Q: What does r2SCAN+D3(BJ) give for the platinum vanadium selenide PtV₂Se₆ [No. 12] (spins alternating (010) planes)?
A: The calculated band gap is 0.0 eV.

Task: estimate the HSE06 result for intermetallic Ni₄CoAl₅ [No. 123] (on the lattice of Ni4AgAl5).
Answer: calculated band gap 0.0 eV

Q: What does HSE06 give for the iron palladium aluminum boride Fe₂PdAl₂B₂ [No. 65] (-2.4% biaxial strain in the (001) plane)?
A: The calculated band gap is 0.0 eV.

Task: estimate the PBE0 result for W₂MoSe₄Te₂ [No. 156].
Answer: calculated band gap 1.9 eV